First-principles data

We ran r2SCAN on Be$_{2}$SnGeSb$_{4}$ in I-4, No. 82 and found that its magnetic moment is 0.00 μB/atom.

When Sr$_{3}$Zn$_{4}$Al$_{2}$ in C2/m, No. 12 is calculated with PBEsol, the magnetic moment is 0.00 μB/atom.

When D0a MoNi$_{3}$ is calculated with PBEsol, the magnetic moment is 0.00 μB/atom.

We ran r2SCAN on NaMn$_{2}$Cl$_{6}$ in C2/m, No. 12 and found that its magnetic moment is 0.00 μB/atom.